Calculated properties

With r²SCAN+rVV10 shifted to the HSE06 gap, we obtain for C32H36N2O4S2 (#2) a Abbe number of 4.6. With r2SCAN, we obtain for KIr4O8 (I4/m) a sizes of spin moments (with spin-orbit coupling, Ir) of 0.17 μB. With r²SCAN+U, we obtain for CrP3O9 (#14) (at 600 K) a lattice thermal conductivity (a) of 1.5 W/(m K), a lattice thermal conductivity (b) of 1.6 W/(m K) and a lattice thermal conductivity (c) of 2.0 W/(m K). Calculations on Hg2GeSiP4 (#82) with r2SCAN yield a hole polaron mass of 0.25 m_e. Calculations on electrons in VFe4AlSi2 (R-3m) with HSE06 + spin-orbit coupling yield a Seebeck coefficient at 600 K (doping 1e+18 per cm³) of -829 μV/K, a Seebeck coefficient at 600 K (doping 1e+19 per cm³) of -631 μV/K, a Seebeck coefficient at 600 K (doping 1e+20 per cm³) of -434 μV/K and a Seebeck coefficient at 600 K (doping 1e+21 per cm³) of -246 μV/K. With r²SCAN+rVV10, we obtain for monolayer MoS2 stacked on monolayer MgPSe3 an interface dipole of 0.091 eV. Calculations on HfCl2 (#11) with r²SCAN+rVV10 shifted to the HSE06 gap yield a refractive index at 589 nm of 2.42. With r²SCAN+rVV10 with HSE06 band edges, we obtain for As2Se3(010) [P21/c] covered by BiInO3(010) [Pna21] a conduction offset (film less substrate) of 0.27 eV. Calculations on CuCa2Sr (#123) with r2SCAN yield a magnetic moment of 0.00 μB per atom. Calculations on AuBa4AsI2 (#10) with r²SCAN+rVV10 yield a volume of 41.1 Å³ per atom. Calculations on a missing Ga atom in Ga2Ba4O7 (#14) (site 4e at 0.07 0.07 0.2) with HSE06 yield a transition level above valence band (+2/+1) of 0.89 eV. With r2SCAN, we obtain for the 197Au Mössbauer spectrum of AuAgPd4 (#65) a quadrupole splitting (Au) of -0.34 mm/s, a field gradient Vzz (Au) of -3.00 ×10²¹ V/m² and a field gradient's asymmetry (Au) of 0.63.